DFT results

Q: What does optPBE-vdW give for K4BeAs2 (space group R-3m)?
A: The calculated widest gap near the Fermi level is 0.906 eV and the calculated gap between filled and empty levels is 0.906 eV.